Computed values

formula  space group  functional  bulk modulus [GPa]
W4ReAlSi4  P4/nmm  r2SCAN  252
2H-NaTaS$_{2}$  -  r2SCAN  76
Zr$_{3}$Ge  I-4  r2SCAN  114
Pa2GeO6  Cc  r2SCAN+rVV10  89